Computed values

According to r2SCAN, the (100) surface of MoPtNi2 (I4/mmm) (3.7 Å film) has a theoretical band gap of 0.00 eV.
At the optB88-vdW level, a neutral Hf vacancy in HfTiSnS6 (P3m1) (36-atom cell) (remark: doubtful: the moment doesn't fit the electron count, so bands are partly filled on this k-mesh) shows a theoretical gap between filled and empty levels of 0.000 eV.
At the r2SCAN+D3(BJ)-ATM level, the point defect Ru(Si)[0] in Sc4Ru3Si (P4/mmm) (32-atom cell, from the pure elements) shows a formation energy of 0.67 eV.
At the r2SCAN level, the (11-20) surface of Co5Cu (P-6m2) (7.4 Å film) shows a mean distance to the nearest neighbour of 2.380 Å, a distance between the film's outermost nuclei of 6.147 Å and a shortest distance between two atoms of 2.359 Å.
According to HSE06, the (100) surface of Pb7S2Se2Te3 (P-1) (8.9 Å film) has an electron affinity of 3.94 eV.
According to r2SCAN, Ag2Cu (P-3m1) has a lattice constant a of 2.831 Å and a lattice constant c of 20.07 Å.
According to HISS, the (10-10) surface of ScCu3Ga2 (P6_3/mmc) (3.6 Å film) (remark: doubtful) has a density of states within about 0.2 eV of the Fermi level of 0.441 states/eV per atom.
At the WC level, the (110) surface of Ti3Ge (Cmcm) (10.0 Å film) shows a density of states within about 0.2 eV of the Fermi level of 1.051 states/eV per atom.